Within binary-encounter-Bethe (BEB) theory on G0W0 levels//ωB97X-D3(BJ), gaseous SnCl3(OAc) (name: (acetato)trichlorotin) (remark: not checked against measurements) is found to have an electron energy at which the ionization cross section peaks of 76 eV.
Within r²SCAN on HSE06 geometries, Ta(Hf)–Sr(Hf) in o-HfO2 [Pca21] (charge 0, spin 1/2, about C1 symmetry, nucleus: Hf with 7 O at 2.03 to 2.27 Å, 4.0 Å from the atom with the most spin) (remark: this charge is never the stable one; the electron may be partly the host's own; the isotropic part lacks core polarization) is found to have a Hf-177 isotropic HFCC of 14.0 MHz and an axial part (A∥ − A_iso)/2 of the ¹⁷⁷Hf hyperfine tensor of 4.87 MHz.
Within r²SCAN ΔSCF on r²SCAN+rVV10 geometries, a C atom (bonded to O and 2 C) of intact adsorbed hexafluoroacetylacetone (enol) on bare MgO (100) substrate (coverage 0.71 × 10¹⁴ cm⁻²) (remark: its lab check passed, but had no case like this; at best metastable, as a reacted form is lower; a bond of the surface opens; less sure, as electrons probably drifted into a level that the hole pulls down) is found to have a binding energy E_b of the carbon 1s level with respect to the vacuum level of the surface without adsorbates (calibrated to one measured line) of 291.30 eV.
a bilayer of GaSe-type Ga2SSe (S-Ga-Ga-Se from the bottom) on H-MoTe2 in AbA CbbC stacking (sites lettered from the bottom, anions in capitals, strained to a common lattice) was studied in rev-vdW-DF2 (remark: not checked against measurements), where its potential step ΔV (upper minus lower vacuum) equals 247.9 mV, its interlayer shear mode of rigid layers equals 13.5 cm-1 and its out-of-plane rigid-layer mode frequency equals 24.0 cm-1.
Within transition-state theory with Eckart tunneling on PW6B95-D3(BJ)//ωB97X-D3(BJ), the formation of IrO(CH2CHCH2)(CO)2 and N2 from Ir(CH2CHCH2)(CO)2 and N2O by gas-phase O-atom transfer (remark: the same calculation in ωB97M-V missed its lab check on rates; a far lower saddle may exist) is found to have a decadic logarithm of the reaction rate constant in cm³ per molecule per second at 100 °C in the high-pressure limit of -38.8, a decadic logarithm of the reaction rate constant in cm³ per molecule per second at 200 °C in the high-pressure limit of -33.3, a decadic logarithm of the reaction rate constant in cm³ per molecule per second at 300 °C in the high-pressure limit of -29.7 and a decadic logarithm of the reaction rate constant in cm³ per molecule per second at 400 °C in the high-pressure limit of -27.1.
Within DFT (PBEsol), the band of the Si-H stretch of SiH bonded to three Si (mixed with the As-H stretch of AsH2 bonded to Ge; 2 modes per cell) at the reacting site after the step AsH3(g) → AsH2* + H* (at two bonded surface atoms (bare Ge and bare Ge)) on otherwise H-covered Si(110) (1.3 nm² cell) (remark: not checked against measurements; the product may have lower forms; rough, from few k-points) is found to have an IR band intensity per simulation cell (sum over both field directions parallel to the surface) of 100 km/mol.
Within DD-RSH-CAM, a Fe(i) center in ordered In0.25Al0.75As [P-43m] (ordered phase of the alloy) (remark: a lower state may be missing; less sure for a partly filled d or f shell; this method missed its lab check) is found to have a charge-state transition level (+1/+2) referenced to the VBM of 1.48 eV, a charge-state transition level (+1/+2) under the CBM of 0.78 eV, a charge-state transition level (0/+1) referenced to the VBM of 2.10 eV and a charge-state transition level (0/+1) under the CBM of 0.16 eV.
Within RPBE//rev-vdW-DF2, the reaction Cu(P(CH3)3)(Cp)* → Cu(P(CH3)3)* + (Cp)* on Cu(111) (remark: no saddle, as the path falls straight to the products) is found to have a maximum energy along the proposed reaction path, relative to the gas-phase reactant of 0.19 eV.
Within r²SCAN+rVV10, the reaction Zr-O + H2 → Zr-H + H-O of one molecule with one Zr-O bond in amorphous Zr2Al2O7 (at the bond with the lowest transition state found) (remark: barely checked against measurements; a learned potential made the glass; probably about 0.2 eV too low, to judge by coupled cluster on molecules; the search is unsure in glasses with a metal) is found to have a barrier height from the molecule's lowest-energy configuration adjacent to the bond of 0.39 eV.
Within r²SCAN+rVV10//rev-vdW-DF2, the step N2H4* → NH2NH* + H* on COD-precovered Ru(0001) (1.3 COD/nm²) (1.59 nm² cell, cod: 1,5-cyclooctadiene) (remark: the same calculation in rev-vdW-DF2 missed its lab check on clean surfaces' barriers) is found to have an activation barrier relative to the adsorbed reactant of 0.84 eV and a reverse barrier height, E_b,rev, from products at infinite separation on the surface of 1.75 eV.
Within HISS, an O vacancy with added F near the SiO2/Si(001) interface (model 3) (in the silicon, 0.3 Å away from interface 1) (remark: one site in one model; not checked against measurements) is found to have a binding energy of F relative to a free F atom (positive if bound), charge state 0 before and after binding of 4.34 eV, a F detachment energy to a free atom (electron chemical potential at the Si valence band top, positive if bound) of 5.57 eV, an energy gained on binding a free fluorine atom when the Fermi level lies at silicon mid-gap of 4.87 eV and an E_bind (isolated F atom reference, E_F = E_CBM(Si), > 0 if bound) of 4.44 eV.
An added F atom (bonded to 1 Hf at 1.99 Å; 1.1 Å into the amorphous InGa3Zn2O8 from the interface) at an O vacancy with added F (charge +1; 1.1 Å into the amorphous InGa3Zn2O8 from the interface) in a stack of amorphous HfO2 on amorphous InGa3Zn2O8 was studied in PBEsol ΔSCF on HSE06 geometries (remark: atoms' shifts narrowly missed their lab check; one small model of the interface; includes a wider rearrangement of the stack), where its F 1s peak position (binding energy, amorphous InGa3Zn2O8 VBM at zero, calibrated to one experimental peak) equals 682.56 eV.
Within optB88-vdW//rev-vdW-DF2, loss of one Cl atom from adsorbed SiCl3I to the surface, forming SiCl2I* and Cl*, on Si-terminated Mo5Si3(110) (remark: the same calculation in rev-vdW-DF2 missed its lab check; DFT didn't follow the whole path) is found to have an activation barrier relative to the adsorbed reactant of 0.16 eV and a saddle-point energy with respect to the gaseous reactant of -0.54 eV.
Within r²SCAN+rVV10 with HSE06 band edges + a hydrogenic model with r²SCAN's band mass, a Na(i) center in 2H-MoTe2 (remark: a lower state may be missing) is found to have a charge-state transition level (0/+1) referenced to the VBM of 1.16 eV and a charge-state transition level (0/+1) under the CBM of 0.03 eV.
Within PBEsol ΔSCF on HSE06 geometries, an O atom (bonded to 2 Si at 1.62 to 1.64 Å with an angle of 127°; 2.3 Å from the defect's centre; 2.3 Å into the amorphous SiO2 from the interface) at an O vacancy (charge 0; 0.6 Å into the amorphous SiO2 from the interface) in a stack of SiO2 on Si0.75Ge0.25(110) biaxially strained to the Si lattice constant (remark: atoms' shifts narrowly missed their lab check; one small model of the interface) is found to have an E_B(O 1s, with defect) − E_B(O 1s, same atom without defect) of -0.20 eV, an initial-state part of the defect-induced O 1s BE shift (same atom, with vs. without the defect) of 0.16 eV and a ΔE_B^final(O 1s), screening term only, vs. the same atom without the defect of -0.36 eV.
an N vacancy near the interface of Si3N4 on the polar faces of Al0.25Ga0.75N (5.0 Å into the amorphous Si3N4 from interface 1, the metal face, (0001), of Al0.25Ga0.75N against Si3N4, total charge +1, reaction: among the atoms of the N vacancy + H2, a step that breaks Si-N, Si-N and H-H and forms H-Si, N-Si, Si-H, Si-H and Si-N) was studied in DFT (r2SCAN) (remark: one path at one site in one model; not checked against measurements), where its reaction energy ΔE_r (E_FS − E_IS) equals -2.96 eV.
Within RPBE ΔSCF on r²SCAN+rVV10 geometries, an F atom (in F2HN, which has no bond to the surface; bonded to N; one of 2 alike) of reacted NF3 (split into F2HN (with H from the slab, with no bond to the surface) and F (on Ti)) on TiN(111), with a full layer of NH in the places of the next N (coverage 1.08 per nm²) (remark: not checked against measurements; an idealized termination; other products may be lower; a charge-transfer final state, so the main line may lie higher) is found to have a F 1s binding energy shift relative to F bonded to N in gas-phase NF3 (work function of the adsorbate-free surface added) of -5.85 eV.
A Na(Ga) center in beta-Ga2O3 (Ga site with 6 O ligands, mean bond length 2.00 Å, net spin moment 0 μB when the charge is 0 and 1 μB when it is -1) was studied in DFT (r2SCAN) (remark: the spin is unsure; one vibration describes it poorly; such values missed their lab check), where its ħΩ (charge 0, 0/-1 configuration coordinate) equals 77 meV and its ħΩ (charge -1, 0/-1 configuration coordinate) equals 37 meV.
Within LDA on r²SCAN+rVV10 geometries, a free-standing (001) film of 2 cation layers cut from tetragonal (P42/nmc) Hf0.5Zr0.5O2 (indexed on a 3.6 × 3.6 × 5.2 Å cell, Hf and Zr in alternate planes, with 2 H2O taken up on each face per 26 Å² cell) (remark: the same calculation in r2SCAN+rVV10 missed its lab check; it may have no barrier to the lower form; only metastable) is found to have a surface formation energy (mean of both faces, relative to the crystal and free H2O at 0 K) of -0.49 J/m2.
the dangling orbital on indium coordinated by two P and one O in the vicinity of the interface that Al2O3 forms with the In-terminated (001) surface of InP (0.5 Å into the InP from interface 1, the upper cation-terminated (001) face of InP against Al2O3, total charge 0, reaction: In• + HCl → In-Cl + H) was studied in hybrid DFT (HSE06) (remark: one path at one site in one model; the released atom ends up bonded, not free; a higher saddle may be missing; not checked against measurements), where its E_a,fwd equals 0.64 eV.
Within r²SCAN+rVV10, the reaction Si-N + CH3OH → Si-OCH3 + H-N of one molecule with one Si-N bond in glassy Si2N2O (at one 1.74 Å bond picked for a low product, with the attacked Si bonded to 1 O and 3 N, and the leaving N to 3 Si at angles of 115° and 121° to the bond, at the transition state) (remark: a learned potential made the glass; the attacked bond doesn't fully break) is found to have an imaginary vibrational frequency with the remaining glass atoms frozen of 1470 cm-1, a distance between the attacked Si and the leaving N of 1.97 angstrom, a Si–O distance (attacked atom to the molecule's O) of 1.73 angstrom, an internuclear distance r from the transferred H to the O of the attacking molecule of 1.23 angstrom and a separation between the departing nitrogen and the hydrogen being transferred of 1.39 angstrom.
Within PBEsol ΔSCF on r²SCAN+rVV10 geometries, an F atom (bonded to C, and to Zr of the surface) of intact adsorbed hexafluorobutadiene on (-111)-oriented monoclinic ZrO2 after surface hydroxylation (4.5 × 10¹⁴ OH/cm² in bridging sites) (coverage 0.75 × 10¹⁴ cm⁻²) (remark: its lab check passed, but had no case like this) is found to have a binding energy E_b of the fluorine 1s level with respect to the vacuum level of the surface without adsorbates (calibrated to one measured line) of 691.38 eV.
A Ni(Al) center in zinc-blende AlAs [F-43m] (neutral charge state, spin moment 3 μ_B, defect density 1×10²⁰ cm⁻³) was studied in PBEsol (partly with r²SCAN force constants) + T-matrix and Boltzmann transport (remark: the same calculation in r2SCAN missed its lab check; leaves out scattering by the defect's spin or reorientation), where its mean phonon-defect scattering rate τ⁻¹ at 0.5 THz from the mass perturbation V_M alone equals 0.0036 ns⁻¹, its mean phonon-defect scattering rate τ⁻¹ at 1 THz from the mass perturbation V_M alone equals 0.073 ns⁻¹, its mean phonon-defect scattering rate τ⁻¹ at 1.5 THz from the mass perturbation V_M alone equals 0.58 ns⁻¹, its mean phonon-defect scattering rate τ⁻¹ at 2 THz from the mass perturbation V_M alone equals 4.8 ns⁻¹, its mean phonon-defect scattering rate τ⁻¹ at 3 THz from the mass perturbation V_M alone equals 11 ns⁻¹ and its mean phonon-defect scattering rate τ⁻¹ at 4 THz from the mass perturbation V_M alone equals 8.0 ns⁻¹.
An O atom (bonded to 2 In and 2 Zn; 2.92 Å from the defect) at an O vacancy (charge 0; the missing O was bonded to 1 In and 2 Zn; nearest metals Zn at 1.7 Å, In at 1.8 Å, Zn at 2.4 Å, In at 3.5 Å and In at 3.5 Å) in amorphous indium-zinc oxide (2:1 In:Zn) was studied in DFT (r2SCAN) (remark: such values missed their lab check; a learned potential made the glass; includes a lasting rearrangement of the glass), where its electric quadrupole coupling constant C_Q of the O-17 nucleus equals 3.27 MHz and its η_Q equals 0.69.
Within r²SCAN+rVV10, the reaction Ta-O + HCl → Ta-Cl + H-O of one molecule with one Ta-O bond in glassy Ta2O5 (lowest of all such bonds tested) (remark: this method missed its lab check on reaction energies; a learned potential made the glass; the search is unsure in glasses with a metal; the attacked bond doesn't fully break) is found to have an energy change on reaction, starting from the free gas and the gas-free glass (negative when favoured) of -1.11 eV.
Pca2₁ HfO2 with 3.12% Y on cation sites and 1.56% H on anion sites (zero stress, single Hf31YO63H SQS, homogeneous polarization switching via the tetragonal phase) was studied in r²SCAN+rVV10 (remark: this method missed its lab check; real films switch at far lower fields), where its intrinsic coercive field from max. dE/dP along the path, forward switching equals 17.8 MV/cm and its intrinsic coercive field from the maximum slope of the switching path, backward equals 17.4 MV/cm.
The reaction Al-N + CH3OH → Al-OCH3 + H-N of one molecule with one Al-N bond in glassy AlN (one representative 1.92 Å bond, the attacked aluminum having 4 N neighbours and the leaving N having 4 Al neighbours at 102°, 106° and 124° from the bond, in the reacted configuration) was studied in r²SCAN+rVV10 (remark: a learned potential made the glass; other bonds change too; the molecule falls apart with no barrier; the attacked bond doesn't fully break), where its distance between the attacked Al and the leaving N equals 1.93 angstrom, its Al–O distance (attacked atom to the molecule's O) equals 1.94 angstrom, its internuclear distance r from the transferred H to the O of the attacking molecule equals 2.27 angstrom and its separation between the departing nitrogen and the hydrogen being transferred equals 1.03 angstrom.
Ti substituting for Al at the coincidence interface of RuAl(110) with N-terminated TiN(111) (one solute atom per 1.64 nm², matched at 13:21 surface cells, rotated by 11.3°, TiN strained by 1.7% and -1.2%) was studied in RPBE (remark: the same calculation in r2SCAN missed its lab check; an idealized interface, with no sites tried inside the TiN), where its Rice-Wang embrittlement energy per solute atom, signed negative for embrittlers and positive for cohesion enhancers, solute ending up on the RuAl fracture surface equals 0.71 eV.
the gas-phase oxidative-addition pathway from Mo(C6H6)(CO)2 + CH4 to MoH(C6H6)(CH3)(CO)2 was studied in r²SCAN-D4//ωB97X-D3(BJ) (remark: the same calculation in ωB97M-V missed its lab check on activation energies; part of the path wasn't followed, so the barrier may be higher), where its activation enthalpy at 298 K relative to the separated reactants on the singlet surface equals 22.5 kJ/mol.
a Ge vacancy near the interface of SiO2 on relaxed Si0.25Ge0.75(001) (6.1 Å into the Si0.25Ge0.75 from interface 2, at a site bonded to 3 Ge + 1 Si) was studied in hybrid DFT (HSE06) (remark: one site in one model; this method missed its lab check), where its one third of the trace of the 73Ge hyperfine tensor A, atom with the most spin, charge state -3 equals -182.4 MHz.
Within binary-encounter-Bethe (BEB) theory on G0W0 levels//ωB97X-D3(BJ), gaseous NBr3 (name: nitrogen tribromide) (remark: not checked against measurements) is found to have an electron-impact total ionization cross section (TICS) at 10 eV of 0.0215 Å², an electron-impact total ionization cross section (TICS) at 12 eV of 0.768 Å², an electron-impact total ionization cross section (TICS) at 15 eV of 3.06 Å², an electron-impact total ionization cross section (TICS) at 20 eV of 6.64 Å², an electron-impact total ionization cross section (TICS) at 30 eV of 11.0 Å² and an electron-impact total ionization cross section (TICS) at 50 eV of 14.2 Å².
A Br(i) center in Ni2Si [Pnma] (most stable site, Br takes a site of Si and pushes that atom out, Br next to 9 Ni and 1 Si, host Si/Ni displaced off the lattice sites, Br taken from HBr with release of H2) was studied in DFT (r2SCAN) (remark: not checked against measurements; the whole cell distorts with the interstitial, so it may depend much on the cell's size; the small cell strains the interstitial, raising its energy), where its heat of solution without zero-point correction equals 8.10 eV and its zero-point-corrected energy of solution ΔE_sol equals 8.10 eV.